CsC2O2 (space group C2/m), neutral O vacancy, 40-atom cell, from the pure elements / DFT (LDA) (remark: doubtful: it includes the strain energy of another functional's geometry) / ΔE_f: 4.88 eV
trigonal HfNi2As2 (space group #164), neutral vacant Hf site, 30-atom supercell, elemental reference states / hybrid DFT (HSE06) (remark: doubtful: it includes the strain energy of another functional's geometry) / ΔE_f: 3.87 eV
tetragonal Ca2Pt3CuAs4 (space group #115), neutral vacant As site (site 3 of 3), 30-atom supercell, elemental reference states / OFR2 (remark: doubtful: it includes the strain energy of another functional's geometry) / ΔE_f: 2.45 eV
NiAg2Al3 (space group P-6m2), neutral Al interstitial, 24-atom cell, from the pure elements / rSCAN (remark: doubtful: it includes the strain energy of another functional's geometry) / ΔE_f: 1.44 eV
tetragonal Cs2SeF2Cl4 (space group #139), neutral vacant Cs site, 36-atom supercell, elemental reference states / DFT (PBEsol) / ΔE_f: 5.02 eV
rhombohedral YPt4GaAl2 (space group #166), neutral vacant Y site, 32-atom supercell, elemental reference states / SevenNet-0 (machine-learned potential) / ΔE_f: 4.04 eV
tetragonal TiMoCu (space group #129), neutral Cu on the Ti site, 24-atom supercell, elemental reference states / DFT (PBEsol) / ΔE_f: 1.30 eV
tetragonal Pt12Pd3Ga (space group #123), neutral Pd on the Pt site (site 4 of 5), 32-atom supercell, elemental reference states / DFT (r2SCAN) / ΔE_f: -0.04 eV
monoclinic Cd2HgSeTe2 (space group #8), neutral vacant Te site (next to 2 Cd and 2 Hg), 36-atom supercell, elemental reference states / DFT (r2SCAN) / ΔE_f: 1.91 eV
monoclinic Nb3Ni5Sb5 (space group #5), neutral interstitial Nb, 26-atom supercell, elemental reference states / DFT (LDA) (remark: doubtful: it includes the strain energy of another functional's geometry) / ΔE_f: 0.67 eV
monoclinic Co5Ni3Cu2 (space group #6), neutral vacant Ni site (next to 4 Co, 2 Cu and 6 Ni), 40-atom supercell, elemental reference states / SevenNet-l3i5 (machine-learned potential) / ΔE_f: 1.48 eV
monoclinic ordered Mg0.4Cd0.4Hg0.2Te (space group #5), neutral vacant Te site (next to 1 Cd, 1 Hg and 2 Mg), 30-atom supercell, elemental reference states / PET-OMAD-S (machine-learned potential) / ΔE_f: 2.09 eV
tetragonal Sr2PtH4 (space group #139), neutral vacant H site (12-fold site), 35-atom supercell, elemental reference states / BEEF-vdW (remark: doubtful: it includes the strain energy of another functional's geometry) / ΔE_f: 0.46 eV
TiSiNbGe3 (space group C2), neutral Ge vacancy (next to 6 Ge, 2 Nb, 3 Si and 3 Ti), 36-atom cell, from the pure elements / DFT (r2SCAN) / ΔE_f: 1.29 eV
monoclinic ordered Mg0.2Hg0.4Zn0.4Te (space group #8), neutral Zn on the Hg site (site 1 of 2), 30-atom supercell, elemental reference states / DFT (LDA) (remark: doubtful: it includes the strain energy of another functional's geometry) / ΔE_f: -0.39 eV
tetragonal Rh4PtAl5 (space group #123), neutral vacant Al site (site 3 of 3), 40-atom supercell, elemental reference states / MACE-MPA-0 (machine-learned potential) / ΔE_f: 2.53 eV
monoclinic YSc4In3N8 (space group #6), neutral Y on the In site (site 2 of 3), 32-atom supercell, elemental reference states / hybrid DFT (HSE06) (remark: doubtful: it includes the strain energy of another functional's geometry) / ΔE_f: -4.23 eV
orthorhombic Lu2Te3 (space group #70), neutral H interstitial defect, Te-rich environment, 40 atoms per supercell / vdW-DF2 (remark: doubtful: it includes the strain energy of another functional's geometry) / ΔE_f: 1.40 eV
Al7P3As4 (space group R3m), neutral Al vacancy (site 5 of 7), 42-atom cell, from the pure elements / rMS-RPBEl (remark: doubtful: it includes the strain energy of another functional's geometry) / ΔE_f: 4.24 eV
rhombohedral RbK2Ag3Sb2 (space group #166), neutral vacant K site, 32-atom supercell, elemental reference states / hybrid DFT (HSE06) (remark: doubtful: it includes the strain energy of another functional's geometry) / ΔE_f: 2.29 eV
orthorhombic Mg2Pt5Sb (space group #55), neutral He interstitial defect, 32-atom supercell, elemental reference states / r²SCAN+SOC (remark: doubtful: it includes the strain energy of another functional's geometry) / ΔE_f: 3.27 eV
trigonal BaGeOsO6 (space group #149), neutral interstitial Ge, 27-atom supercell, elemental reference states / DFT (r2SCAN) / ΔE_f: -0.95 eV
monoclinic Ga5AlN6 (space group #6), neutral vacant Ga site (site 1 of 5), 24-atom supercell, elemental reference states / DFT (PBEsol) / ΔE_f: 7.43 eV
Li10N3Br (space group P-6m2), neutral Xe interstitial, 28-atom cell, from the pure elements / DFT (PBEsol) / ΔE_f: 3.30 eV
tetragonal Ti3IrO (space group #140), neutral vacant Ti site (14-fold site), 30-atom supercell, elemental reference states / r²SCAN+D3(BJ)-ATM / ΔE_f: 2.12 eV
MgSc6Cu5 (space group Cmmm), neutral Cu vacancy (site 3 of 3), 36-atom cell, from the pure elements / PET-OMAD-S (machine-learned potential) / ΔE_f: 1.08 eV
tetragonal La5Zn2Te (space group #140), neutral vacant Zn site, 32-atom supercell, elemental reference states / hybrid DFT (HSE06) (remark: doubtful: it includes the strain energy of another functional's geometry) / ΔE_f: 1.29 eV
monoclinic Sc3Ni8Sn (space group #8), neutral Sc on the Ni site (site 2 of 4), 36-atom supercell, elemental reference states / vdW-DF-C09 (remark: doubtful: it includes the strain energy of another functional's geometry) / ΔE_f: 1.10 eV
Ta3NiS6 (space group P6322), neutral Ni-on-S antisite, 40-atom cell, from the pure elements / DFT (PBEsol) / ΔE_f: 2.96 eV
tetragonal La2Cr2CSi2 (space group #139), neutral vacant La site, 35-atom supercell, elemental reference states / DFT (PBEsol) / ΔE_f: 2.98 eV
tetragonal Ti2Pt2NiCuZn2 (space group #115), neutral vacant Zn site, 32-atom supercell, elemental reference states / DFT (r2SCAN) (remark: doubtful) / ΔE_f: 1.96 eV
triclinic K2B2S7 (space group #2), neutral vacant K site, 44-atom supercell, elemental reference states / DFT (PBEsol) (remark: doubtful: it relaxed to a cell whose proportions differ from the given one's by over 8%) / ΔE_f: 3.54 eV